formula; symmetry; case; theory; remark; result; measured
WNb2C3; P-3m1; at 10 GPa; PBE; -; "length of lattice vector a 3.114 Å; c-axis length 7.624 Å; density ρ 10.52 g/cc; avg. NN distance rNN 2.191 Å; min. Nb–1NN distance 2.207 Å; largest Nb–ligand distance in the first coordination shell 2.223 Å"; -
I2SSb2Se; Pmn2_1; under +5.4% shear between [100] and [001]; PBE+D3(BJ); -; electron effective mass 0.33 m_0; -
α-SnSe; Pnma; -; GW (G0W0 from PBE); -; computed energy gap 0.80 eV; band gap = 0.9 eV (orthorhombic)
CN3Ti4; Pmmm; -; r²SCAN+rVV10; -; computed energy gap 0.00 eV; -
As3PV6; Cmc2_1; -; PBE; -; magnetic moment 0.00 Bohr magnetons per atom; -
Ga4MgO8Zn; F-43m; biaxially strained by -1.2% in the (110) plane; PBE; -; electron effective mass 0.25 m_0; -
Se3Y2; R-3m; -; LDA; -; atomic volume 26.5 A^3/atom; -
Li5Mn3O16P4; Pm; -; r²SCAN; -; magnetic moment 0.50 Bohr magnetons per atom; -
LaH3; Fm-3m; -0.5% uniaxial strain along [110]; PBE; doubtful; electronic DOS in a window of about ±0.2 eV centered on the Fermi energy 0.023 states/eV per atom; -
O8Rb3Ta; I-42m; ε_[100] = +2.4%, uniaxial; PBEsol; -; computed lowest direct band-gap energy E_dir 3.615 eV; -
rhombohedral GaLaO3; -; +1.5% (0001) biaxial strain, out-of-plane dimension fixed; PBEsol; -; lowest zone-center optical phonon frequency (negative if imaginary) 29.98 cm⁻¹; -
S3Se5W4; P3m1; biaxially strained by +1% in the (0001) plane; rev-vdW-DF2; -; electron effective mass 0.43 m_0; -